First-principles data

## Tl3WO3F3 [R3]
HSE06 results
theoretical band gap: 4.3 eV